r2SCAN gives LaSiGe (space group I-4m2, No. 119) (1 + 1 superlattice) a density of states within about 0.4 eV of the Fermi level of 0.442 states/eV per atom.

PBEsol predicts that Ta4CN2 (space group I-4m2) has a density of states within about 0.4 eV of the Fermi level of 0.393 states/eV per atom.

PBE+D3(BJ) predicts that NbMoSe2S2 (space group P3m1, No. 156) (4 + 4 superlattice) (remark: doubtful) has a density of states within about 0.4 eV of the Fermi level of 0.399 states/eV per atom.

GFN1-xTB (tight binding) gives NbWSe2S2 (space group P3m1, No. 156) (2 + 2 superlattice) a density of states within about 0.4 eV of the Fermi level of 0.522 states/eV per atom and a highest zone-centre vibration of the computed cell of 408.2 cm⁻¹.

rev-vdW-DF2 gives ordered HfSTe0.5Se0.5 (space group P3m1, No. 156) (2 + 2 superlattice) a density of states within about 0.4 eV of the Fermi level of 0.149 states/eV per atom.

PBEsol gives TaNb5C3N3 (space group P-62m, No. 189) (2 + 2 superlattice) a density of states within about 0.4 eV of the Fermi level of 0.380 states/eV per atom.

PBE gives PbSiSnGe (space group Pm) (1 + 1 superlattice) a density of states within about 0.4 eV of the Fermi level of 0.205 states/eV per atom.

r2SCAN predicts that AlGaNP (space group Pm, No. 6) (1 + 1 superlattice) has a density of states within about 0.4 eV of the Fermi level of 0.053 states/eV per atom.

LAK predicts that TiPtGe2 (space group Pmn2_1, No. 31) has a density of states within about 0.4 eV of the Fermi level of 0.400 states/eV per atom.

PW91 predicts that YAlGe (space group Cmcm, No. 63) has a density of states within about 0.4 eV of the Fermi level of 0.303 states/eV per atom.

rSCAN gives Zr2CSe MAX phase a density of states within about 0.4 eV of the Fermi level of 0.233 states/eV per atom.

PBE+SOC gives SrLaPd4Ge4 (space group P4/mmm, No. 123) (1 + 1 superlattice) a density of states within about 0.4 eV of the Fermi level of 0.599 states/eV per atom.

rSCAN predicts that VCo2Sn (space group Fm-3m) (remark: doubtful) has a density of states within about 0.4 eV of the Fermi level of 0.612 states/eV per atom and a spin polarisation near the Fermi level of 97.70 %.

PBE gives Ni2SeS (space group P-6m2) (1 + 1 superlattice) a density of states within about 0.4 eV of the Fermi level of 0.743 states/eV per atom.

PBEsol gives MoN (space group P6_3/mmc, No. 194) a density of states within about 0.4 eV of the Fermi level of 0.420 states/eV per atom.

PBEsol gives CaCdAsH (space group P4/mmm) (1 + 1 superlattice) a density of states within about 0.4 eV of the Fermi level of 0.124 states/eV per atom.

PBE predicts that MgVP2 (space group P6_3/mmc, No. 194) has a density of states within about 0.4 eV of the Fermi level of 0.413 states/eV per atom, a spin polarisation near the Fermi level of -18.03 % and a largest spin moment on one atom of 0.675 μB.

RPBE predicts that hexagonal NiSe (space group P63/mmc) has a density of states within about 0.4 eV of the Fermi level of 0.785 states/eV per atom.

r2SCAN predicts that InBNAs (space group R3m) has a density of states within about 0.4 eV of the Fermi level of 0.030 states/eV per atom.

PBE predicts that AgPt (space group Pmmm, No. 47) (3 + 3 superlattice) has a density of states within about 0.4 eV of the Fermi level of 0.733 states/eV per atom.

LDA predicts that ordered Ta1.5Nb1.5CN2 (space group Pmm2, No. 25) (2 + 2 superlattice) has a density of states within about 0.4 eV of the Fermi level of 0.365 states/eV per atom.

rev-vdW-DF2 predicts that MoReS2TeSe (space group Pm) (2 + 2 superlattice) has a density of states within about 0.4 eV of the Fermi level of 0.428 states/eV per atom.

PBE gives α-NiS a density of states within about 0.4 eV of the Fermi level of 0.753 states/eV per atom.

PBEsol gives Co2NiIrAl4 (space group P4/mmm, No. 123) (2 + 2 superlattice) a density of states within about 0.4 eV of the Fermi level of 0.483 states/eV per atom.